Computed values

heavily antimony-doped 3C-SiC (F-43m, doping concentration 1.5×10²¹ cm⁻³, 3.12% Si-site substitution), periodically doped with neutral impurities, r2SCAN cell parameters from before doping, excluding SOC | TASK on r2SCAN geometries (remark: not checked against measurements) | band velocity relative to the undoped band's (corrected for the array's band folding, at the Fermi surface): 1 | spectral weight kept by the unfolded band (at the Fermi surface): 99 % | share of the band on Sb (at the Fermi surface): 8.2 % | share of the band on the replaced atom before doping (at the Fermi surface): 2.3 %
In2O3 (Ia-3) doped on In sites at an atomic ratio W/(W + In) = 6.25% (1.9×10²¹ cm⁻³), ordered array of neutral impurities, 6 nearest-neighbor O, pure host's r2SCAN lattice, local symmetry 2, spin-orbit coupling neglected | LAK on r2SCAN geometries (remark: not checked against measurements; another form is close in energy, and other methods may prefer it) | band velocity relative to the undoped band's (corrected for the array's band folding, at the Fermi surface): 0.93 | spectral weight kept by the unfolded band (at the Fermi surface): 87 % | share of the band on W (at the Fermi surface): 7.3 % | share of the band on the replaced atom before doping (at the Fermi surface): 3.4 %
InGaZnO4 (R3m) with La on 25% of the In sites (3.1×10²¹ cm⁻³), crystal with Ga and Zn in separate layers, periodic array of neutral dopants, at the undoped r2SCAN lattice, no spin-orbit coupling | TASK on r2SCAN geometries (remark: not checked against measurements) | band velocity relative to the undoped band's (corrected for the array's band folding, conduction band, at the level that one electron per dopant would reach): 1.04 | spectral weight kept by the unfolded band (conduction band, at the level that one electron per dopant would reach): 89 % | share of the band on La (conduction band, at the level that one electron per dopant would reach): 0.9 % | share of the band on the replaced atom before doping (conduction band, at the level that one electron per dopant would reach): 5.8 %
crystalline InGaZnO4 (R3m) at a substitutional B doping level of 3.1×10²¹/cm³ (Ga-site fraction 25%), crystal with Ga and Zn in separate layers, periodic array of neutral dopants, at the undoped r2SCAN lattice, site symmetry 3m, no spin-orbit coupling | DFT (r2SCAN) (remark: not checked against measurements) | band velocity relative to the undoped band's (corrected for the array's band folding, conduction band, at the level that one electron per dopant would reach): 0.86 | spectral weight kept by the unfolded band (conduction band, at the level that one electron per dopant would reach): 53 % | share of the band on B (conduction band, at the level that one electron per dopant would reach): 2.9 % | share of the band on the replaced atom before doping (conduction band, at the level that one electron per dopant would reach): 4.3 %
crystalline InGaZnO4 (R3m) at a substitutional Si doping level of 1.4×10²¹/cm³ (Ga-site fraction 11.1%), Ga and Zn ordered into separate layers, periodic impurities in the neutral charge state, lattice vectors from r2SCAN before doping, SOC off | HSE06 on r2SCAN geometries (remark: not checked against measurements) | band velocity relative to the undoped band's (corrected for the array's band folding, at the Fermi surface): 1.02 | spectral weight kept by the unfolded band (at the Fermi surface): 98 % | share of the band on Si (at the Fermi surface): 0.9 % | share of the band on the replaced atom before doping (at the Fermi surface): 1.8 %
Ge (Fd-3m) with Bi on 0.781% of the Ge sites (3.4×10²⁰ cm⁻³), periodic array of neutral dopants, at the undoped r2SCAN lattice, no spin-orbit coupling, conduction band edge taken at L | TASK on r2SCAN geometries (remark: not checked against measurements) | band velocity relative to the undoped band's (corrected for the array's band folding, at the Fermi surface): 0.95 | spectral weight kept by the unfolded band (at the Fermi surface): 94 % | share of the band on Bi (at the Fermi surface): 5.6 % | share of the band on the replaced atom before doping (at the Fermi surface): 0.8 %
GaN (P63mc) with O on 1.39% of the N sites (6.1×10²⁰ cm⁻³), periodic array of neutral dopants, at the undoped r2SCAN lattice, no spin-orbit coupling | LAK on r2SCAN geometries (remark: not checked against measurements) | band velocity relative to the undoped band's (corrected for the array's band folding, at the Fermi surface): 0.98 | spectral weight kept by the unfolded band (at the Fermi surface): 91 % | share of the band on O (at the Fermi surface): 2.2 % | share of the band on the replaced atom before doping (at the Fermi surface): 0.9 %
4H-SiC:Ge (P63mc, [Ge] = 1.0×10²¹ cm⁻³, 2.08% of Si sites), dopants: neutral and periodic, site: hexagonal, neighbors: 4 C, lattice: undoped r2SCAN, site symmetry: 3m, SOC: off | HSE06 on r2SCAN geometries (remark: not checked against measurements; another form is close in energy, and other methods may prefer it) | band velocity relative to the undoped band's (corrected for the array's band folding, conduction band, at the level that one electron per dopant would reach): 1 | spectral weight kept by the unfolded band (conduction band, at the level that one electron per dopant would reach): 99 % | share of the band on Ge (conduction band, at the level that one electron per dopant would reach): 1.0 % | share of the band on the replaced atom before doping (conduction band, at the level that one electron per dopant would reach): 1.5 %
InAs:Ga (F-43m, [Ga] = 1.1×10²¹ cm⁻³, 6.25% of the In sublattice), neutral dopants in a periodic supercell, lattice constants fixed at the undoped r2SCAN+rVV10 values, without SOC | DFT (r2SCAN) (remark: not checked against measurements) | band velocity relative to the undoped band's (corrected for the array's band folding, conduction band, at the level that one electron per dopant would reach): 1 | spectral weight kept by the unfolded band (conduction band, at the level that one electron per dopant would reach): 98 % | share of the band on Ga (conduction band, at the level that one electron per dopant would reach): 4.1 % | share of the band on the replaced atom before doping (conduction band, at the level that one electron per dopant would reach): 3.4 %
phosphorus-doped SiGe (F-43m) with a dopant concentration of 3.7×10²⁰ atoms/cm³ (1.56% of the germanium replaced), ordered alloy, periodic dopants in charge state q = 0, undoped lattice parameters from r2SCAN, w/o SOC | DFT (r2SCAN) (remark: not checked against measurements) | band velocity relative to the undoped band's (corrected for the array's band folding, at the Fermi surface): 0.97 | spectral weight kept by the unfolded band (at the Fermi surface): 90 % | share of the band on P (at the Fermi surface): 4.0 % | share of the band on the replaced atom before doping (at the Fermi surface): 0.8 %
heavily boron-doped 3C-SiC (F-43m, doping concentration 1.8×10²¹ cm⁻³, 3.7% Si-site substitution), periodically doped with neutral impurities, r2SCAN cell parameters from before doping, excluding SOC | LAK on r2SCAN geometries (remark: not checked against measurements) | band velocity relative to the undoped band's (corrected for the array's band folding, at the Fermi surface): 1 | spectral weight kept by the unfolded band (at the Fermi surface): 95 % | share of the band on B (at the Fermi surface): 2.1 % | share of the band on the replaced atom before doping (at the Fermi surface): 1.0 %
tin-doped β-Ga2O3 (C2/m) at a doping level of 6.3×10²⁰ cm⁻³ (1.67% of the gallium sites), neutral dopant in a periodic supercell, site coordinated by 6 O, undoped r2SCAN lattice parameters, Cs site symmetry, without SOC | TASK on r2SCAN geometries (remark: not checked against measurements) | band velocity relative to the undoped band's (corrected for the array's band folding, at the Fermi surface): 0.99 | spectral weight kept by the unfolded band (at the Fermi surface): 95 % | share of the band on Sn (at the Fermi surface): 4.3 % | share of the band on the replaced atom before doping (at the Fermi surface): 0.9 %